At the r²SCAN level, BiCrTeO6 in P-31c shows an enthalpy of formation of -1.59 eV/atom.